Simulation summary

r2SCAN predicts that the Σ5 (110)/(7-10)[001] asymmetric tilt grain boundary in bcc Ta (remark: may depend on the cell's size) has a d_min(Ta-Ta) of 2.64 angstrom.